First-principles data

tetragonal ordered Cs0.5Li0.5Cl (P4/nmm) by r²SCAN+rVV10 => electron mass (in the ab plane) 0.42 m_e, electron mass (along c) 0.48 m_e
cubic Ti-Nb-Mo-Co compound TiNbMoCo (F-43m) by r²SCAN => reflectance (450 nm) 63 %, reflectance (550 nm) 65 %, reflectance (633 nm) 60 %, reflectance (650 nm) 59 %
tetragonal Hf-Nb-Rh compound Hf5NbRh4 (P4/mmm) by r²SCAN => mean Bader basin volume (Hf) 14.2 Å³, mean Bader basin volume (Nb) 20.7 Å³, mean Bader basin volume (Rh) 21.4 Å³
Eu3WO6(BO3) (P63) by r²SCAN shifted to the HSE06 gap => refractive index at long wavelengths 2.06, electronic permittivity 4.23, refractive index at 589 nm 2.13, birefringence at long wavelengths 0.024, birefringence at 589 nm 0.018, Abbe number 17